Simulation summary

## C₃₆H₃₄CoN₂O₆ in P1̄
r2SCAN+rVV10 results
mean atoms-in-molecules (AIM) basin volume for N: 11.3 Å3
mean atoms-in-molecules (AIM) basin volume for H: 6.5 Å3
mean atoms-in-molecules (AIM) basin volume for Co: 10.4 Å3
mean atoms-in-molecules (AIM) basin volume for C: 10.3 Å3
mean atoms-in-molecules (AIM) basin volume for O: 15.9 Å3

## AgIn₃Te₄ in P4̄m2
r2SCAN+rVV10 shifted to the HSE06 gap results
calculated excess of the optical onset over the energy gap: 0.64 eV
direct optical absorption onset E_onset at 10 μm⁻¹: 1.61 eV
α at 589 nm (direct transitions only): 15 per μm
ideal solar cell efficiency η (thickness L = 0.5 μm, direct absorption): 8.7 %

## Cs₂TeS₄ in C2/m
r2SCAN+rVV10 shifted to the HSE06 gap results
static index of refraction (electronic only): 2.46
clamped-ion dielectric permittivity ε(∞): 6.03
real part of the complex refractive index at 589 nm: 2.87
double refraction at long wavelengths: 0.700
Δn(589 nm): 1.137
direct optical absorption onset E_onset at 1 μm⁻¹: 2.43 eV

## Hg₂SiO₄ in Fddd
r2SCAN+rVV10 results
electron effective mass m_e* along the c direction: 0.27 m₀
electron m* (∥ a): 0.54 m₀
electron effective mass along the b axis: 0.75 m₀